Computed values

## InGaZnO<sub>4</sub> in a low-density amorphous state at 5.24 g/cm³, Ga atom (bonded to 4 O; 3.41 Å from the defect) at interstitial H (charge -1; as a hydroxyl; nearest metals Zn at 2.5 Å, In at 2.7 Å, In at 2.7 Å, Zn at 3.1 Å and In at 3.3 Å)
LAK on r²SCAN geometries results
remark: such values missed their lab check; a learned potential made the glass; it may ionize in a larger cell; metals trap two of the electrons, and in HSE06 such forms are almost never as stable as charge +1; includes a lasting rearrangement of the glass
⁷¹Ga quadrupole coupling constant (C_Q): -16.3 MHz